Within PBEsol, the Sr2CuP2O8 (0 0 1) surface (No. 12) (12.6 Å thick) (remark: not the ground state) is found to have a max. atomic spin moment ms of 0.617 μ_B. Within PET-OMAD-S+D3(BJ) (machine-learned potential), ZrSe5 (No. 63) is found to have a GH of 17.94 GPa, a VRH Young's modulus of 46.50 GPa and a Poisson's ratio (Hill) of 0.296. A sheet of Nb2Pt2Se3STe4 was studied in rSCAN (remark: doubtful: the cells may differ in a second way, such as a distortion that only some of them made, so their differences needn't come from the stated change), where its density of states N(E) averaged over approximately EF ± 0.4 eV equals 0.426 states/eV per atom. Within r²SCAN, Mg3Y2Au4 (No. 164) is found to have a density of states N(E) averaged over approximately EF ± 0.2 eV of 0.521 states/eV per atom. Within WC, Mn2Rh3Ge (No. 164) is found to have a magnetization M of 1.49 μ_B/atom. BaMg2FeH8 (No. 164) was studied in LDA, where its calculated band gap equals 1.27 eV. The (110) surface of VCrRuGa (F-43m) (8.4 Å film) was studied in SCAN+rVV10 (remark: doubtful), where its magnetization M equals 0.59 μ_B/atom. Ti4Nb3 (No. 11) was studied in BLYP, where its density of states N(E) averaged over approximately EF ± 0.4 eV equals 1.558 states/eV per atom.